Computed values

Crystal	Symmetry	Case	Method	Remark	Result
In3Ga2P2Sb3	C2	+0.8% biaxial strain in the (010) plane	r2SCAN	-	distance from Sb to its farthest first-shell neighbor 2.836 Å; out-of-plane strain normal to (010) -0.792 %
K2CdCl2Br2	I4/mmm	-	HSE06	-	m_e* 0.44 m0
Nb2GaC MAX phase	P63/mmc	-	PBEsol	without LO-TO splitting	highest-frequency Γ mode without LO–TO splitting 657 cm^-1
In3GaAl2P4As2	Cm	-	PBEsol	-	formation energy -0.3 eV atom⁻¹
ScGe2	Cmcm	+1.2% [001] uniaxial strain	PBEsol	-	lowest zone-centre optic mode frequency (negative when imaginary) 86.93 cm^-1
Sr2ZnBi2	Cmc21	-	HSE06	-	formation energy -0.8 eV atom⁻¹
SiO2	C2221	under +1.2% shear between [100] and [010]	PBEsol	-	E(ε) − E(0) 0.128 meV/atom; tangential stress 0.276 GPa
TiAl7	Fm-3m	-	PBEsol	-	compression modulus 95 GPa
MoC	Cmcm	at 12 GPa	PET-OMAD-S (machine-learned potential)	without LO-TO splitting	highest-frequency Γ mode without LO–TO splitting 590 cm^-1
W3Ti	P4/mmm	-	TM	-	DOS near E_F (about ±0.2 eV) 0.911 states/eV per atom; mean Fermi speed 4.877 10⁵ m/s
SrAuZn2Ga	I4mm	-	PBEsol	-	basal-plane resistivity scaling figure of merit (ρ_0λ) 11.07 10⁻¹⁶ Ω m²; ρ_0λ along c 14.90 10⁻¹⁶ Ω m²; polycrystalline Poisson's ratio ν (Hill average) 0.362; polycrystalline longitudinal sound velocity 3.489 km/s; v_t (polycrystal) 1.621 km/s; θ_D from elastic constants 199.6 K
ZnTl2	I4/mcm	-	PBEsol	without LO-TO splitting	highest-frequency Γ mode without LO–TO splitting 154 cm^-1